Relaxed structures from a DFT study of interstitial C near the interface of Al2O3 on 4H-SiC(0001)

They can include metastable forms and reference structures, such as a clean host or a free molecule. Learned potentials proposed many of the starting structures, and made any amorphous part.

A periodic cell (Al50C76H4O81Si75, charge -4), relaxed in r2SCAN:
286
Lattice="11.0974 0 0 -0.4268 11.0892 0 0.2194 0.2714 24.2736" pbc="T T T"
C 8.191 0.791 0.107
C 0.073 0.039 0.221
C 7.31 3.738 0.225
C 4.301 4.453 0.188
C 6.498 6.656 0.219
C 0.442 8.229 0.212
C 5.589 9.62 0.203
C 5.186 1.516 0.333
C 2.254 2.341 0.348
C 10.299 3.121 0.304
C 1.289 5.219 0.33
C 3.439 7.524 0.292
C 8.656 8.912 0.273
C 2.619 10.474 0.325
C 9.463 5.995 0.436
Si 6.5 0.261 0.784
Si 0.458 1.844 0.758
Si 8.616 2.525 0.785
Si 5.612 3.274 0.839
Si 4.753 6.192 0.752
Si 1.69 7.014 0.816
Si 6.892 8.396 0.799
Si 9.01 10.679 0.826
Si 7.742 5.447 0.883
Si 3.93 9.209 0.924
Si 0.895 9.893 0.883
Si 3.499 1.073 0.992
Si 2.644 4.06 0.969
Si 10.699 4.744 1.03
Si 9.924 7.711 0.96
C 6.474 0.292 2.73
C 0.5 1.78 2.724
C 8.591 2.512 2.74
C 4.742 6.224 2.714
C 6.903 8.429 2.732
C 9.026 10.661 2.748
C 3.483 1.057 2.844
C 5.604 3.266 2.761
C 2.621 4.022 2.835
C 7.736 5.466 2.79
C 1.755 6.958 2.761
C 9.885 7.705 2.841
C 3.899 9.196 2.804
C 0.922 9.921 2.788
C 10.726 4.749 2.884
Si 1.758 0.555 3.399
Si 9.877 1.298 3.362
Si 6.892 2.022 3.364
Si 3.913 2.789 3.427
Si 0.909 3.499 3.418
Si 9.005 4.229 3.415
Si 6.022 4.992 3.381
Si 3.047 5.754 3.398
Si 0.065 6.476 3.446
Si 8.167 7.199 3.396
Si 5.188 7.939 3.366
Si 2.189 8.68 3.4
Si 10.303 9.436 3.402
Si 7.32 10.157 3.366
Si 4.349 10.906 3.412
C 1.76 0.552 5.3
C 9.873 1.297 5.282
C 6.877 2.024 5.284
C 3.901 2.776 5.319
C 0.913 3.5 5.317
C 9.008 4.241 5.315
C 6.021 4.991 5.292
C 3.045 5.737 5.307
C 0.061 6.47 5.334
C 8.159 7.203 5.3
C 5.178 7.938 5.284
C 2.189 8.679 5.305
C 10.297 9.434 5.3
C 7.309 10.157 5.279
C 4.327 10.901 5.306
Si 6.458 0.298 5.913
Si 3.468 1.045 5.919
Si 0.48 1.778 5.92
Si 8.58 2.517 5.915
Si 5.61 3.266 5.922
Si 2.619 4.007 5.93
Si 10.724 4.737 5.927
Si 7.729 5.479 5.919
Si 4.749 6.219 5.929
Si 1.766 6.958 5.941
Si 9.868 7.705 5.917
Si 6.879 8.434 5.915
Si 3.899 9.171 5.919
Si 0.908 9.914 5.917
Si 9.013 10.661 5.904
C 6.442 0.293 7.8
C 3.462 1.043 7.805
C 0.478 1.776 7.807
C 8.569 2.517 7.809
C 5.607 3.268 7.815
C 2.617 4.002 7.824
C 10.722 4.734 7.816
C 7.733 5.482 7.806
C 4.746 6.215 7.826
C 1.762 6.948 7.829
C 9.863 7.705 7.796
C 6.869 8.433 7.808
C 3.89 9.17 7.815
C 0.906 9.904 7.803
C 9.004 10.658 7.793
Si 8.136 0.785 8.432
Si 5.173 1.539 8.433
Si 2.187 2.277 8.442
Si 10.282 3.001 8.424
Si 9.439 5.984 8.436
Si 0.472 8.177 8.442
Si 8.576 8.93 8.431
Si 2.609 10.407 8.443
Si 10.719 11.133 8.423
Si 7.305 3.772 8.463
Si 4.325 4.487 8.471
Si 1.332 5.222 8.465
Si 6.457 6.704 8.46
Si 3.466 7.448 8.464
Si 5.593 9.66 8.465
C 8.107 0.776 10.319
C 5.161 1.546 10.299
C 2.183 2.281 10.345
C 10.266 2.988 10.3
C 9.451 5.999 10.304
C 6.46 6.695 10.344
C 0.474 8.166 10.327
C 8.566 8.934 10.304
C 2.601 10.414 10.333
C 10.714 11.119 10.304
C 7.309 3.787 10.377
C 4.321 4.474 10.382
C 1.328 5.206 10.37
C 3.454 7.443 10.358
C 5.58 9.65 10.37
Si 3.466 1.052 10.937
Si 0.462 1.762 10.892
Si 8.552 2.496 10.878
Si 10.686 4.727 10.936
Si 0.899 9.886 10.937
Si 8.983 10.653 10.901
Si 6.386 0.293 10.989
Si 5.612 3.241 11.008
Si 2.61 3.991 10.994
Si 7.783 5.531 11.032
Si 4.756 6.216 10.968
Si 1.744 6.931 10.974
Si 9.852 7.721 10.952
Si 6.87 8.418 10.999
Si 3.869 9.17 10.985
H 0.472 1.729 12.365
O 8.454 2.403 12.528
O 10.569 4.663 12.514
H 4.736 6.206 12.457
O 9.037 10.728 12.529
O 6.16 0.368 12.608
O 3.529 1.11 12.589
O 5.649 3.118 12.65
O 1.803 6.916 12.619
O 9.743 7.891 12.596
O 6.923 8.273 12.59
O 3.742 9.267 12.62
O 0.874 9.711 12.57
O 2.686 3.969 12.675
O 8.011 5.691 12.657
Al 8.112 7.423 13.583
Al 4.247 10.924 13.596
Al 9.539 1.061 13.735
Al 6.958 2.373 13.681
Al 9.341 4.179 13.681
Al 2.028 8.491 13.676
Al 10.174 9.425 13.689
Al 3.548 2.614 13.821
Al 2.542 5.346 14.025
O 10.275 2.65 14.133
O 10.49 11.155 14.338
O 7.92 1.02 14.566
O 7.725 3.778 14.559
O 8.718 8.883 14.614
O 2.71 10.176 14.567
O 4.786 1.591 14.681
O 2.004 1.783 14.678
O 2.903 7.021 14.717
O 0.474 8.753 14.72
O 3.805 4.219 14.836
Al 1.098 11.053 14.816
O 1.177 4.569 14.968
O 9.716 5.313 15.016
O 5.252 10.225 15.037
Al 0.63 2.844 15.081
O 7.554 6.821 15.216
Al 6.629 11.145 15.743
Al 7.837 5.134 15.758
Al 0.058 5.53 16.015
Al 3.915 9.524 16.039
Al 8.148 8.371 16.244
Al 4.65 1.421 16.462
Al 4.354 4.333 16.544
Al 2.82 7.134 16.497
O 0.567 10.622 16.506
O 10.966 2.392 16.628
O 0.953 6.911 16.568
Al 0.364 8.633 16.598
O 6.21 4.377 16.712
O 2.333 8.859 16.736
O 6.391 1.395 16.807
O 4.548 7.935 16.842
O 7.366 10.001 16.857
O 3.601 10.987 16.979
O 9.708 8.395 17.134
O 4.047 2.791 17.327
O 8.854 5.057 17.282
O 3.188 5.538 17.289
Al 0.264 0.917 17.535
O 0.28 4.759 17.637
Al 6.846 2.932 17.678
O 7.308 7.406 17.707
Al 1.985 10.442 17.74
Al 10.035 3.559 17.806
O 1.954 1.087 17.992
O 8.531 2.592 18
Al 5.657 7.768 18.226
Al 8.674 6.447 18.375
O 9.628 11.226 18.413
Al 1.807 5.191 18.5
O 0.614 9.078 18.548
Al 7.178 10.31 18.655
O 5.598 9.468 18.885
Al 2.969 1.972 19.144
Al 9.974 8.993 19.09
O 2.786 9.942 19.196
O 10.587 2.659 19.278
O 6.241 3.466 19.337
O 2.253 3.667 19.264
Al 9.201 1.416 19.371
O 9.908 7.147 19.394
O 7.396 0.812 19.492
O 4.719 1.159 19.471
O 5.403 6.444 19.52
O 8.203 9.254 19.559
O 1.759 6.6 19.653
Al 4.346 10.463 19.669
O 8.185 5.463 19.767
Al 1.858 8.488 19.802
Al 6.526 5.101 19.959
Al 6.005 2.038 20.413
Al 0.885 2.996 20.41
O 3.484 8.213 20.608
C 1.93 1.325 20.689
O 0.437 4.662 20.94
O 10.203 9.434 20.914
Al 9.566 6.257 20.962
Al 4.45 6.912 21.036
O 9.577 0.82 21.07
Al 1.436 6.013 21.44
Al 8.519 9.16 21.371
O 1.448 9.085 21.489
O 4.544 10.361 21.451
Al 0.272 0.806 21.572
O 4.654 2.661 21.619
O 3.445 5.545 21.634
O 8.288 7.353 21.634
O 7.324 2.316 21.763
O 6.454 5.12 21.797
O 11.032 7.002 21.843
O 5.751 7.85 21.88
Al 3.175 1.468 22.04
O 11.101 2.502 22.031
Al 3.047 9.411 22.047
O 7.242 10.306 21.969
O 9.215 4.755 22.111
Al 8.325 0.873 22.311
Al -0.045 8.785 22.436
Al 7.688 3.933 22.516
Al 6.938 6.762 22.541
Al 5.741 9.565 22.496
Al 4.027 4.112 22.575
Al 10.839 4.071 22.641
O 9.261 9.068 23.142
O -0.069 10.996 23.088
O 2.849 10.977 23.12
O 2.812 2.813 23.198
O 1.24 5.185 23.18
O 3.584 8.14 23.156
H 5.373 1.797 23.512
H 9.773 6.303 23.624

A periodic cell (Al50C76H4O81Si75, charge -2), relaxed in r2SCAN:
286
Lattice="11.0974 0 0 -0.4268 11.0892 0 0.2194 0.2714 24.2736" pbc="T T T"
C 0.024 0.042 0.125
C 8.146 0.792 0.126
C 10.31 3.086 0.208
C 7.297 3.742 0.197
C 4.26 4.444 0.201
C 6.458 6.646 0.24
C 0.413 8.206 0.198
C 5.569 9.62 0.187
C 5.16 1.514 0.32
C 2.195 2.337 0.343
C 3.402 7.523 0.302
C 8.624 8.886 0.295
C 2.567 10.49 0.251
C 1.28 5.245 0.41
C 9.442 5.971 0.426
Si 6.466 0.258 0.801
Si 0.437 1.805 0.775
Si 8.589 2.516 0.769
Si 5.592 3.268 0.831
Si 4.712 6.192 0.774
Si 6.859 8.389 0.814
Si 0.849 9.898 0.828
Si 8.982 10.668 0.808
Si 7.713 5.441 0.892
Si 1.675 7.026 0.872
Si 3.899 9.217 0.888
Si 3.468 1.074 0.957
Si 2.614 4.049 1.003
Si 9.894 7.694 0.978
Si 10.689 4.735 1.051
C 6.453 0.29 2.727
C 0.472 1.773 2.717
C 8.585 2.515 2.715
C 5.59 3.264 2.747
C 4.715 6.222 2.717
C 6.879 8.427 2.732
C 0.895 9.923 2.746
C 9.009 10.656 2.73
C 3.458 1.054 2.813
C 2.602 4.012 2.85
C 7.717 5.462 2.787
C 1.732 6.965 2.784
C 9.868 7.693 2.843
C 3.872 9.206 2.775
C 10.7 4.73 2.884
Si 1.739 0.549 3.387
Si 9.857 1.289 3.361
Si 6.88 2.022 3.354
Si 3.9 2.78 3.423
Si 0.891 3.486 3.429
Si 8.981 4.225 3.423
Si 6.003 4.991 3.382
Si 3.027 5.752 3.411
Si 8.146 7.196 3.401
Si 5.162 7.945 3.361
Si 2.168 8.692 3.395
Si 10.286 9.434 3.394
Si 7.304 10.155 3.364
Si 4.327 10.908 3.403
Si 0.045 6.469 3.457
C 1.75 0.55 5.288
C 9.863 1.294 5.276
C 6.875 2.025 5.269
C 3.895 2.77 5.311
C 0.9 3.493 5.317
C 8.996 4.237 5.314
C 6.01 4.991 5.285
C 3.033 5.734 5.307
C 0.048 6.462 5.335
C 8.148 7.202 5.297
C 5.163 7.943 5.274
C 2.177 8.684 5.297
C 10.291 9.432 5.292
C 7.303 10.157 5.272
C 4.317 10.903 5.296
Si 6.453 0.299 5.905
Si 3.46 1.042 5.915
Si 0.471 1.772 5.923
Si 8.574 2.513 5.915
Si 5.606 3.264 5.913
Si 2.61 4.002 5.926
Si 10.712 4.73 5.933
Si 7.72 5.479 5.919
Si 4.741 6.224 5.92
Si 1.755 6.959 5.937
Si 9.858 7.704 5.919
Si 6.87 8.436 5.91
Si 3.888 9.176 5.916
Si 0.9 9.914 5.919
Si 9.007 10.659 5.906
C 6.446 0.295 7.793
C 3.463 1.042 7.802
C 0.48 1.772 7.811
C 8.572 2.515 7.807
C 5.611 3.267 7.802
C 2.615 3.998 7.815
C 10.718 4.73 7.818
C 7.734 5.484 7.802
C 4.747 6.221 7.811
C 1.759 6.949 7.822
C 9.864 7.706 7.797
C 6.871 8.435 7.801
C 3.888 9.174 7.812
C 0.908 9.904 7.807
C 9.008 10.659 7.795
Si 8.142 0.787 8.436
Si 5.176 1.538 8.422
Si 2.192 2.273 8.443
Si 10.283 2.997 8.431
Si 4.328 4.493 8.438
Si 9.441 5.984 8.437
Si 0.474 8.177 8.444
Si 8.578 8.932 8.434
Si 2.61 10.412 8.448
Si 10.724 11.13 8.433
Si 7.312 3.773 8.453
Si 1.331 5.221 8.454
Si 6.459 6.708 8.451
Si 3.465 7.449 8.451
Si 5.597 9.662 8.453
C 8.124 0.781 10.331
C 5.18 1.55 10.293
C 10.273 2.981 10.309
C 4.333 4.486 10.334
C 9.46 5.999 10.306
C 6.468 6.704 10.335
C 3.459 7.442 10.346
C 0.485 8.163 10.335
C 8.578 8.939 10.312
C 10.733 11.115 10.317
C 2.203 2.277 10.355
C 7.323 3.794 10.368
C 1.333 5.202 10.357
C 5.592 9.655 10.355
C 2.615 10.421 10.353
Si 0.478 1.761 10.903
Si 8.557 2.501 10.905
Si 5.625 3.263 10.935
Si 10.692 4.722 10.933
Si 4.767 6.219 10.944
Si 9.003 10.656 10.917
Si 6.411 0.294 10.976
Si 3.494 1.062 10.963
Si 2.63 4.001 10.951
Si 7.789 5.541 11.029
Si 1.753 6.92 10.963
Si 9.862 7.721 10.957
Si 6.88 8.424 10.993
Si 3.886 9.164 10.955
Si 0.914 9.877 10.954
H 0.506 1.721 12.377
H 4.738 6.193 12.435
O 10.58 4.649 12.512
O 9.084 10.741 12.547
O 6.195 0.349 12.603
O 3.643 1.149 12.636
O 8.438 2.444 12.562
O 5.611 3.184 12.603
O 2.79 4.013 12.626
O 1.829 6.871 12.617
O 9.76 7.893 12.605
O 6.925 8.296 12.589
O 3.788 9.249 12.601
O 0.908 9.674 12.593
O 8.001 5.708 12.65
Al 4.282 10.813 13.496
Al 4.008 2.881 13.587
Al 8.124 7.436 13.563
Al 9.364 4.109 13.666
Al 2.024 8.473 13.692
Al 10.21 9.408 13.722
Al 9.594 1.032 13.775
Al 6.921 2.349 13.778
Al 2.575 5.413 13.933
O 10.337 2.621 14.144
O 10.537 11.116 14.395
O 7.99 1.01 14.619
O 5.161 1.937 14.646
O 7.753 3.773 14.591
O 8.729 8.899 14.62
O 2.76 10.163 14.577
O 3.95 4.38 14.736
O 2.917 7.073 14.688
O 0.497 8.703 14.767
O 2.053 1.738 14.853
O 1.265 4.576 14.92
Al 1.164 11.094 14.858
O 9.773 5.275 14.996
Al 0.703 2.835 15.091
O 5.217 10.444 15.103
O 7.599 6.82 15.195
Al 7.934 5.16 15.73
Al 6.74 11.145 15.822
Al 0.145 5.556 15.928
Al 3.923 9.606 16.076
Al 8.153 8.367 16.241
Al 4.81 1.409 16.287
Al 4.471 4.413 16.429
Al 2.911 7.178 16.454
O 1.056 6.899 16.608
Al 0.419 8.618 16.64
O 0.689 10.642 16.558
O 10.943 2.4 16.664
O 4.608 7.956 16.738
O 6.264 4.393 16.759
O 2.406 8.89 16.807
O 6.478 1.415 16.896
O 7.32 9.911 16.899
O 3.586 11.121 17.019
O 9.734 8.367 17.141
O 4.092 2.795 17.155
O 3.289 5.552 17.242
O 8.933 5.116 17.266
Al 0.283 0.887 17.511
O 0.373 4.744 17.532
O 7.306 7.357 17.662
Al 6.858 2.971 17.75
Al 10.045 3.671 17.751
Al 2.022 10.451 17.851
Al 5.667 7.744 18.169
O 1.893 1.113 18.259
O 8.515 2.8 18.263
Al 1.859 5.25 18.36
Al 8.686 6.5 18.358
Al 3.199 2.206 18.576
O 0.677 8.995 18.572
O 8.846 0.338 18.831
Al 7.095 10.275 18.822
O 5.522 9.344 18.893
C 9.952 11.134 18.925
Al 9.956 9.063 19.053
O 2.342 3.654 19.163
O 10.64 3.013 19.339
O 2.85 9.973 19.306
O 6.092 3.44 19.369
O 9.904 7.172 19.424
Al 9.387 1.787 19.549
O 5.369 6.422 19.495
O 6.461 0.543 19.698
O 4.168 1.324 19.747
O 8.145 5.486 19.735
O 1.714 6.462 19.659
O 8.12 9.077 19.653
Al 4.472 10.618 19.681
Al 1.862 8.453 19.804
Al 6.488 5.09 19.937
Al 1.046 2.961 20.169
Al 5.755 2.036 20.492
O 3.347 8.074 20.688
Al 9.477 6.254 20.92
O 1.487 1.463 21.032
Al 4.464 6.881 21.019
O 10.137 9.494 21.06
Al 10.628 11.302 21.153
O 9.591 1.349 21.321
O 0.759 4.274 21.252
Al 1.538 5.911 21.437
Al 8.444 9.059 21.425
O 1.366 9.172 21.456
O 4.484 10.291 21.476
O 3.443 5.504 21.625
O 4.486 2.658 21.72
O 8.273 7.273 21.728
O 7.182 2.332 21.767
O 6.444 5.121 21.781
O -0.05 6.868 21.769
O 5.733 7.859 21.878
Al 3.025 1.479 21.998
O 9.271 4.658 22.001
Al 3.013 9.353 22.027
O 7.278 10.346 21.971
Al 8.225 0.946 22.383
Al 7.666 3.929 22.486
Al -0.047 8.656 22.488
Al 5.742 9.595 22.481
Al 3.926 4.11 22.646
Al 6.868 6.738 22.584
Al 10.871 4.251 22.737
O 2.727 11.019 23.016
O -0.171 11.103 22.969
O 2.603 2.823 23.154
O 3.496 8.091 23.165
O 9.24 8.993 23.177
O 1.256 5.288 23.263
H 5.356 1.783 23.501
H 9.722 6.305 23.612

A periodic cell (Al50C76H4O81Si75, charge -2), relaxed in r2SCAN:
286
Lattice="11.0974 0 0 -0.4268 11.0892 0 0.2194 0.2714 24.2736" pbc="T T T"
C 8.155 0.781 0.122
C 10.318 3.057 0.205
C 7.307 3.74 0.206
C 4.266 4.421 0.17
C 6.462 6.639 0.231
C 0.426 8.185 0.217
C 5.563 9.612 0.176
C 0.038 0.074 0.287
C 5.16 1.502 0.314
C 3.408 7.504 0.283
C 8.668 8.895 0.258
C 2.568 10.464 0.276
C 2.198 2.316 0.373
C 1.28 5.211 0.363
C 9.445 5.962 0.422
Si 6.468 0.248 0.795
Si 8.594 2.504 0.773
Si 5.599 3.257 0.826
Si 4.72 6.174 0.756
Si 6.871 8.386 0.774
Si 8.979 10.67 0.843
Si 0.444 1.821 0.878
Si 7.715 5.436 0.895
Si 1.689 6.993 0.862
Si 3.904 9.196 0.894
Si 0.857 9.882 0.874
Si 3.476 1.056 0.974
Si 2.625 4.035 0.993
Si 10.69 4.717 1.027
Si 9.899 7.679 0.983
C 6.456 0.283 2.722
C 8.591 2.509 2.717
C 5.593 3.257 2.742
C 4.721 6.212 2.703
C 6.895 8.427 2.705
C 9.012 10.654 2.749
C 3.462 1.044 2.823
C 0.481 1.789 2.776
C 2.608 4.01 2.843
C 7.721 5.459 2.785
C 1.738 6.95 2.773
C 9.87 7.691 2.839
C 3.877 9.193 2.774
C 0.902 9.911 2.772
C 10.709 4.725 2.868
Si 5.173 7.936 3.349
Si 1.746 0.544 3.412
Si 9.859 1.29 3.385
Si 6.883 2.017 3.354
Si 3.904 2.775 3.427
Si 8.988 4.222 3.421
Si 6.007 4.984 3.379
Si 3.036 5.744 3.41
Si 8.148 7.192 3.398
Si 2.175 8.677 3.405
Si 10.288 9.428 3.41
Si 7.305 10.15 3.368
Si 4.333 10.898 3.408
Si 0.9 3.498 3.452
Si 0.049 6.461 3.452
C 1.754 0.544 5.303
C 9.866 1.291 5.288
C 6.877 2.022 5.266
C 3.896 2.766 5.312
C 0.906 3.498 5.33
C 9.002 4.236 5.309
C 6.013 4.987 5.28
C 3.038 5.73 5.305
C 0.052 6.46 5.329
C 8.151 7.201 5.291
C 5.17 7.939 5.263
C 2.182 8.676 5.3
C 10.294 9.428 5.299
C 7.305 10.153 5.271
C 4.32 10.897 5.297
Si 6.456 0.297 5.907
Si 3.465 1.038 5.926
Si 0.476 1.772 5.936
Si 8.576 2.513 5.919
Si 5.608 3.261 5.915
Si 2.615 4.001 5.937
Si 10.715 4.731 5.941
Si 7.723 5.477 5.916
Si 4.745 6.222 5.92
Si 1.76 6.953 5.943
Si 9.861 7.699 5.922
Si 6.873 8.433 5.91
Si 3.893 9.17 5.921
Si 0.905 9.907 5.931
Si 9.008 10.655 5.914
C 6.449 0.297 7.789
C 3.466 1.04 7.808
C 0.485 1.77 7.819
C 8.576 2.516 7.804
C 5.613 3.267 7.8
C 2.617 3.997 7.82
C 10.72 4.731 7.82
C 7.735 5.484 7.794
C 4.746 6.223 7.807
C 1.762 6.945 7.825
C 9.865 7.702 7.795
C 6.872 8.434 7.794
C 3.89 9.174 7.815
C 0.911 9.899 7.814
C 9.01 10.657 7.796
Si 8.144 0.789 8.434
Si 5.179 1.538 8.427
Si 10.287 2.998 8.435
Si 7.317 3.774 8.45
Si 4.329 4.495 8.441
Si 9.44 5.983 8.439
Si 6.459 6.708 8.447
Si 8.578 8.929 8.432
Si 10.727 11.126 8.441
Si 2.197 2.271 8.457
Si 1.334 5.22 8.463
Si 3.467 7.45 8.463
Si 0.474 8.17 8.451
Si 5.601 9.664 8.453
Si 2.611 10.411 8.464
C 8.128 0.786 10.32
C 5.181 1.553 10.294
C 10.279 2.984 10.31
C 4.331 4.491 10.329
C 9.457 5.997 10.304
C 6.465 6.706 10.323
C 0.48 8.151 10.335
C 8.574 8.937 10.302
C 5.596 9.664 10.344
C 10.734 11.109 10.322
C 2.207 2.278 10.367
C 7.331 3.796 10.355
C 1.335 5.204 10.364
C 3.459 7.45 10.361
C 2.61 10.424 10.37
Si 0.479 1.758 10.907
Si 8.562 2.505 10.902
Si 5.631 3.272 10.918
Si 10.691 4.726 10.94
Si 4.768 6.222 10.948
Si 8.997 10.653 10.909
Si 6.419 0.302 10.979
Si 3.501 1.067 10.986
Si 2.632 4.005 10.965
Si 7.783 5.543 11.024
Si 1.752 6.92 10.982
Si 9.851 7.718 10.959
Si 6.873 8.426 10.985
Si 3.897 9.178 10.973
Si 0.907 9.86 10.969
H 0.498 1.719 12.38
H 4.75 6.194 12.435
O 10.579 4.669 12.518
O 9.05 10.73 12.533
O 6.215 0.365 12.602
O 8.464 2.441 12.554
O 5.638 3.228 12.572
O 2.791 4.029 12.637
O 7.977 5.72 12.641
O 1.817 6.861 12.64
O 9.718 7.889 12.602
O 6.896 8.293 12.578
O 3.844 9.296 12.604
O 0.865 9.605 12.593
O 3.67 1.165 12.662
Al 4.287 10.829 13.471
Al 4.088 2.96 13.592
Al 8.084 7.426 13.557
Al 9.615 1.057 13.725
Al 9.392 4.115 13.696
Al 10.141 9.4 13.724
Al 6.942 2.348 13.802
Al 1.879 8.444 13.771
Al 2.54 5.439 13.965
O 10.373 2.63 14.139
O 10.545 11.107 14.321
O 8.033 1.037 14.596
O 7.783 3.781 14.589
O 8.659 8.902 14.622
O 2.566 10.063 14.59
O 5.275 2.106 14.66
O 3.943 4.441 14.723
O 2.842 7.095 14.746
O 0.341 8.598 14.794
O 2.043 1.742 14.881
Al 1.113 11.136 14.898
O 1.256 4.603 14.987
O 9.771 5.288 15.021
Al 0.725 2.865 15.102
O 7.549 6.801 15.19
O 4.908 10.682 15.165
Al 7.928 5.151 15.747
Al 0.1 5.522 16.033
Al 3.737 9.675 16.094
Al 7.862 0.333 16.177
Al 4.981 1.188 16.158
Al 8.029 8.346 16.21
Al 4.477 4.359 16.405
Al 2.857 7.18 16.514
Al 0.318 8.564 16.634
O 0.556 10.661 16.579
O 11.025 2.534 16.678
O 6.27 4.428 16.744
O 1.009 6.878 16.679
O 4.502 8.059 16.829
O 9.491 0.407 16.859
O 6.58 1.399 16.949
O 2.27 8.895 16.874
O 7.14 9.834 16.904
O 4.205 2.702 17.064
O 9.618 8.221 17.148
O 3.409 11.189 17.105
O 3.289 5.52 17.248
O 8.946 5.13 17.29
Al 11.133 0.908 17.438
Al 6.794 3.01 17.738
O 0.333 4.765 17.702
O 7.243 7.355 17.68
Al 10.029 3.63 17.82
Al 1.813 10.449 17.892
O 8.463 2.78 18.197
Al 5.65 7.874 18.189
Al 8.726 6.585 18.307
O 1.705 1.111 18.365
Al 3.263 2.01 18.392
Al 1.913 5.152 18.391
C 9.188 11.055 18.39
O 0.522 9.056 18.598
Al 7.24 10.319 18.787
O 5.544 9.525 18.939
Al 9.793 9.119 18.979
O 2.412 3.508 19.09
O 10.565 2.683 19.301
Al 9.033 1.547 19.441
O 6.104 3.516 19.385
O 2.653 9.993 19.368
O 4.509 1.212 19.491
O 5.353 6.503 19.507
O 9.869 7.269 19.477
Al 4.282 10.509 19.644
O 7.196 0.878 19.73
O 8.156 5.568 19.732
O 1.714 6.416 19.668
O 8.016 9.055 19.747
Al 1.73 8.412 19.818
Al 6.495 5.174 19.909
Al 1.049 2.772 19.995
Al 5.883 2.051 20.443
O 3.312 8.109 20.644
Al 9.434 6.279 20.913
O 10.124 9.763 20.907
O 1.5 1.345 21.033
Al 4.42 6.898 21.016
O 9.58 1.205 21.237
O 0.775 4.118 21.161
Al 1.532 5.78 21.394
Al 8.494 9.138 21.449
O 4.471 10.322 21.432
Al 11.113 0.286 21.482
O 1.308 9.118 21.518
O 4.416 2.549 21.632
O 3.442 5.469 21.599
O 7.169 2.375 21.849
O 6.469 5.16 21.77
O -0.044 6.815 21.751
O 8.325 7.341 21.828
O 5.707 7.87 21.871
O 9.289 4.653 21.993
Al 2.987 9.335 22.018
O 7.266 10.341 22.026
Al 2.969 1.437 22.09
Al 8.207 0.953 22.363
Al 7.674 3.97 22.5
Al 0.002 8.48 22.543
Al 5.722 9.599 22.463
Al 3.93 4.052 22.601
Al 6.864 6.772 22.573
Al 10.889 4.135 22.675
O 2.732 10.964 23.037
O 0.381 0.379 23.141
O 3.486 8.07 23.142
O 9.395 9.155 23.125
O 2.592 2.799 23.179
O 1.247 5.217 23.21
H 5.351 1.768 23.494
H 9.712 6.269 23.608
